Computed values

crystal; space group; case; functional; remark; result
pseudobrookite TiGa2O5; -; (011) surface plane, terminated by a half-occupied layer of O over GaTiO, from the bulk band edges; r2SCAN; -; EA 3.94 eV
2H-MoSe2; P63/mmc; Mo vacancy; r2SCAN+rVV10 with HSE06 band edges; The perfect crystal gains by a distortion that a defect or a carrier set off in another calculation, so it is probably unstable at 0 K, and these numbers are for the undistorted form; "no-phonon line energy for electron trapping by the defect in charge state 0 1.01 eV; reorganization energy for electron capture by the q = 0 defect 0.10 eV; average phonon energy for electron capture in charge state 0 18 meV; HR factor S, lower limit (e⁻ capture, charge state 0) 5.7; classical barrier for electron capture by multiphonon emission at a center of charge 0 2.04 eV; peak emission energy E_em for electron capture at charge 0 (if radiative) 0.91 eV"
InTeO3Cl; No. 14; -; r2SCAN+rVV10; -; "ΔE_hull 0.0 meV atom⁻¹; E_coh per atom 3.97 eV/atom; volumetric mass density 5.51 g/cm^3; formation energy per atom including spin-orbit coupling -1.461 eV/atom"
Cu2SrAs2; No. 139; (101) surface plane, terminated by As over Cu; r2SCAN; -; direction-averaged surface stress (tensile positive) 2.1 N/m